Simulation summary

crystal	symmetry	theory	mean Bader basin volume (Y) [Å³]	mean Bader basin volume (Zr) [Å³]	mean Bader basin volume (Sb) [Å³]
yttrium zirconium antimonide Y$_{3}$Zr$_{2}$Sb$_{3}$	P6$_{3}$/mcm	r2SCAN+rVV10	20.0	18.4	34.4